Simulation summary

amorphous InGaZnO4 (a-InGaZnO4), O atom (bonded to 1 Ga and 2 Zn; 2.99 Å from the defect) at an O vacancy with one H 2.1 Å away (charge -1; as H on metal; the missing O was bonded to 1 Ga and 2 Zn; the metals nearest to the vacant site are Zn at 1.4 Å, Ga at 1.6 Å, Zn at 2.8 Å, Zn at 3.4 Å and Zn at 3.6 Å)
functional: DFT (r2SCAN)
remark: not checked against measurements; a learned potential made the glass; metals trap two of the electrons, and in HSE06 such forms are almost never as stable as charge +1; without the cell's charged background, about 0.2 eV higher per unit of positive charge; with the core hole its sign may differ
O 1s BE shift (initial state only) vs. mean O BE of the defect-free film: -0.41 eV
initial-state O 1s core-level binding energy shift relative to the same atom in the defect-free structure: -0.43 eV